Within PBE, neutral antisite Si on the Cr sublattice (Si<sub>Cr</sub>) in a sheet of chromium silicon telluride (CrSiTe<sub>3</sub>) (30-atom host supercell, chemical potentials taken from the elemental phases) is found to have a formation energy of 0.9 eV.
A neutral vacancy on the Pt sublattice (V<sub>Pt</sub>) in trigonal PtSeTe [P3m1, trigonal] (27-atom host supercell, chemical potentials taken from the elemental phases) was studied in PET-OMAD-S (machine-learned potential), where its formation energy equals 1.8 eV.
Within SevenNet-l3i5 (machine-learned potential), a neutral vacancy on the Sn sublattice (V<sub>Sn</sub>) in orthorhombic TiSnS<sub>3</sub>Se [Ima2, orthorhombic] (24-atom host supercell, chemical potentials taken from the elemental phases) is found to have a formation energy of 2.4 eV.
Within r2SCAN+D3(BJ)-ATM, neutral antisite Li on the Nb sublattice (Li<sub>Nb</sub>) in triclinic KLi<sub>4</sub>NbO<sub>5</sub> [P-1, triclinic] (44-atom host supercell, chemical potentials taken from the elemental phases) (remark: doubtful: it includes the strain energy of another functional's geometry) is found to have a formation energy of 12.6 eV.
Within LDA, a neutral vacancy on the Sb sublattice (V<sub>Sb</sub>) (site 2 of 2) in a sheet of GeSb<sub>2</sub>Se<sub>4</sub> (28-atom host supercell, chemical potentials taken from the elemental phases) (remark: doubtful: it includes the strain energy of another functional's geometry) is found to have a formation energy of 1.5 eV.
A neutral vacancy on the Zn sublattice (V<sub>Zn</sub>) in cubic Zn<sub>4</sub>SO<sub>3</sub> [P-43m, cubic] (32-atom host supercell, chemical potentials taken from the elemental phases) was studied in SevenNet-0 (machine-learned potential), where its formation energy equals 3.4 eV.
A neutral Se self-interstitial (Se<sub>i</sub>) in monoclinic ordered WS<sub>1.2</sub>Se<sub>0.8</sub> [Cm, monoclinic] (30-atom host supercell, chemical potentials taken from the elemental phases) was studied in LDA (remark: doubtful: it includes the strain energy of another functional's geometry), where its formation energy equals 3.8 eV.
Within PET-OMat-S (machine-learned potential), neutral antisite Si on the W sublattice (Si<sub>W</sub>) in orthorhombic WMo<sub>2</sub>Si<sub>6</sub> [C222, orthorhombic] (36-atom host supercell, chemical potentials taken from the elemental phases) is found to have a formation energy of 4.2 eV.
Within SevenNet-0 (machine-learned potential), a neutral vacancy on the Mg sublattice (V<sub>Mg</sub>) in rhombohedral MgRuN<sub>2</sub> [R3m, rhombohedral] (28-atom host supercell, chemical potentials taken from the elemental phases) is found to have a formation energy of 2.2 eV.
Neutral antisite Bi on the Ga sublattice (Bi<sub>Ga</sub>) in zinc-blende gallium bismuthide [F-43m, cubic] (supercell size: 32 atoms, chemical potential limit: Ga-rich) was studied in PBE, where its formation energy equals 0.9 eV.
Within r²SCAN, a neutral Hf self-interstitial (Hf<sub>i</sub>) in epsilon-hafnium dihydride (supercell size: 24 atoms, chemical potential limit: H-rich) is found to have a formation energy of 10.7 eV.
A neutral vacancy on the Si sublattice (V<sub>Si</sub>) (site 2 of 2) in orthorhombic ordered Sn<sub>0.125</sub>Si<sub>0.375</sub>Ge<sub>0.5</sub> [Pmm2, orthorhombic] (32-atom host supercell, chemical potentials taken from the elemental phases) was studied in r2SCAN+rVV10 (remark: doubtful: it includes the strain energy of another functional's geometry), where its formation energy equals 2.8 eV.